| formula | space group | system | functional | GGA-RPBE energy gap [eV] | measured |
|---|---|---|---|---|---|
| CaHgO2 | #166 | compare: mixture | RPBE | 2.29 | - |
| Hf4TiC5 | R-3m | compare: mixture | RPBE | 0.00 | - |
| chalcopyrite MgGeAs2 | - | compare: mixture | RPBE | 0.51 | - |
| AlB2-type MnB2 | - | compare: mixture | RPBE | 0.00 | band gap 0 eV (a metal, no gap) |
| CuGe2As3 | #9 | compare: mixture | RPBE | 0.00 | - |